Computed values

formula & system & method & remark & result \\
\hline
aqueous cleavage of the Si-O bond of SiF-O at a corner of the cage Si4O6, whose other corners bear H (a cluster model of SiO2) by acid hydrolysis with H3O⁺ & 3 additional explicit water molecules, 1 M etchant, associative pathway, not the lowest path found & ωB97M-V/SMD//B3LYP-D4 & this method missed its lab check; probably too high, as the hydronium must stay beside the bond & Gibbs energy barrier at 25 °C (largest rise from the reactants or any minimum reached first) 64.1 kJ/mol \\
the aqueous oxidation of the Si-P bond of SiH2(OH)-PH2 (a cluster model of phosphorus-doped silicon) by H2O2 & 3 further explicit waters, etchant at 1 mol/L, multistep oxidation & PBE0-D3(BJ)/SMD//B3LYP-D4 & this method missed its lab check; leaves out a competing branch in which the oxidant splits & Gibbs energy barrier at 25 °C (largest rise from the reactants or any minimum reached first) 87.7 kJ/mol; log10 of the Eyring rate per bond in s⁻¹ (25 °C, 1 mol/L of etchant) -2.6 \\
aqueous cleavage of the As-O bond of As(OH)2-OAs(OH)2 (a cluster model of the native oxide of a III-V compound of As) by H2O2 (keeping its O-O bond) & 3 extra explicit H2O, [etchant] = 1 M, direct route, no adduct & ωB97M-V/C-PCM//B3LYP-D4 & this method missed its lab check; a lower path may exist & Gibbs energy barrier at 25 °C (largest rise from the reactants or any minimum reached first) 85.7 kJ/mol; log10 of the Eyring rate per bond in s⁻¹ (25 °C, 1 mol/L of etchant) -2.2 \\
aqueous Si(OH)$_3$-OSi(OH)F$_2$ + HF$_2$⁻ reaction (Si–O cleavage, SiO$_2$ cluster model) & 1 M etchant, 3 more waters treated explicitly, associative channel & PBE0-D3(BJ)/SMD//B3LYP-D4 & this method missed its lab check & Gibbs energy barrier at 25 °C (largest rise from the reactants or any minimum reached first) 41.0 kJ/mol; log10 of the Eyring rate per bond in s⁻¹ (25 °C, 1 mol/L of etchant) 5.6 \\